Calculated properties

| Compound | Symmetry | Method | Result |
|---|---|---|---|
| Ba2BiCu4Sb3 | P-4m2, no. 115 | DFT (r2SCAN) | electron occupation of the 6p subshell per bismuth atom 3.8; normalized first moment of the occupied Bi 6p projected density of states about EF -3.05 eV; electron occupation of the 5s subshell per antimony atom 1.7; normalized first moment of the occupied Sb 5s projected density of states about EF -9.41 eV; electron occupation of the 5p subshell per antimony atom 4.2; normalized first moment of the occupied Sb 5p projected density of states about EF -2.80 eV |
| Ag3FeO4 | I-42m, no. 121 | r2SCAN+U | electron occupation of the 4d subshell per silver atom 9.7; normalized first moment of the occupied Ag 4d projected density of states about EF -2.68 eV; electron occupation of the 3d subshell per iron atom 5.7; normalized first moment of the occupied Fe 3d projected density of states about EF -5.49 eV; electron occupation of the 2p subshell per oxygen atom 5.1; normalized first moment of the occupied O 2p projected density of states about EF -3.43 eV |